Computed values

Pb2SnSSe2 in No. 164 was studied in DFT-PBEsol, where its formation energy equals -0.51 eV/atom.
Within DFT (LDA), Ir3CuAl6 in No. 156 (remark: doubtful: it includes the strain energy of another functional's geometry) is found to have a formation energy of -0.69 eV/atom.
Within DFT-PBEsol, HfMnPd6 in No. 123 is found to have a formation energy of -0.56 eV/atom.
CsAsCl6 in No. 216 was studied in DFT (LDA), where its formation energy equals -1.28 eV/atom.
Within DFT-HSE06, SrSn2Se3 in Immm is found to have a formation energy of -1.00 eV/atom.
HfVAl2N2 in Amm2 was studied in MACE-MPA-0 (machine-learned potential), where its formation energy equals -0.59 eV/atom.
cesium triiodide in No. 166 was studied in DFT-r2SCAN, where its formation energy equals -1.06 eV/atom. In the lab, CsI3 (orthorhombic, Pnma) shows a formation enthalpy of -361 kJ/mol.
Within DFT-HSE06, Be2SnSiPAs3 in No. 1 is found to have a formation energy of -0.29 eV/atom.
Within DFT-r2SCAN, Sr2FeTaO6 in No. 123 is found to have a formation energy of -2.93 eV/atom.
InGa2Al2P5 in No. 119 was studied in r²SCAN+rVV10 (remark: doubtful: it includes the strain energy of another functional's geometry), where its formation energy equals -0.55 eV/atom.
Hf5Se3S in No. 8 was studied in DFT-r2SCAN, where its formation energy equals -1.11 eV/atom.
Within DFT-PBEsol, Mo2Ru3IrCo2 in No. 25 is found to have a formation energy of -0.07 eV/atom.
Fe3MnCo2Ni6 in No. 6 was studied in SCAN (remark: doubtful: it includes the strain energy of another functional's geometry), where its formation energy equals -0.10 eV/atom.
Within GAM, V3Hf3GeSi2 in P-62m is found to have a formation energy of -0.33 eV/atom.
Within DFT-r2SCAN, SrAg2SiTe4 in No. 23 is found to have a formation energy of -0.57 eV/atom.
Within optB88-vdW, BiSb3As4S4 in No. 8 (remark: doubtful: it includes the strain energy of another functional's geometry) is found to have a formation energy of -0.17 eV/atom.
Within DFT-HSE06, GePtO4 in No. 109 is found to have a formation energy of -1.15 eV/atom.
ScCoF6 in R-3 was studied in DFT-PBEsol, where its formation energy equals -2.80 eV/atom.
Within DFT (LDA), In2NP in No. 156 (remark: doubtful: it includes the strain energy of another functional's geometry) is found to have a formation energy of -0.12 eV/atom.
Within SCAN, In2Au2Sn in No. 156 (remark: doubtful: it includes the strain energy of another functional's geometry) is found to have a formation energy of -0.12 eV/atom.
AuFeIBr3 in No. 1 was studied in rev-vdW-DF2, where its formation energy equals -0.45 eV/atom.
Ti2SnZrS8 in P3m1 was studied in DFT-HSE06 (remark: doubtful: it includes the strain energy of another functional's geometry), where its formation energy equals -1.22 eV/atom.
Within DFT-HSE06, HfZrSe3Te in No. 6 (remark: doubtful: it includes the strain energy of another functional's geometry) is found to have a formation energy of -1.42 eV/atom.
Sc3Co2Ag3 in No. 189 was studied in DFT-HSE06, where its formation energy equals -0.09 eV/atom.
InGa3N2As2 in R3m was studied in r²SCAN+D3(BJ) (remark: doubtful: it includes the strain energy of another functional's geometry), where its formation energy equals -0.07 eV/atom.
ZrNH in No. 93 was studied in SevenNet-l3i5 (machine-learned potential), where its formation energy equals -0.80 eV/atom.
Cd3HgS4 in No. 25 was studied in DFT-r2SCAN, where its formation energy equals -0.64 eV/atom.
TaAlN in No. 129 was studied in optB88-vdW (remark: doubtful: it includes the strain energy of another functional's geometry), where its formation energy equals -0.85 eV/atom.
HfZrTi2O8 in P422 was studied in DFT-PBEsol, where its formation energy equals -3.30 eV/atom.
Cd3Hg2Te5 in No. 44 was studied in PET-OMAD-S (machine-learned potential), where its formation energy equals -0.28 eV/atom.
Within DFT-PBEsol, Ga2Al3P5 in No. 160 is found to have a formation energy of -0.50 eV/atom.
Within DFT-HSE06, Al8N4P2SbAs in No. 8 is found to have a formation energy of -0.68 eV/atom.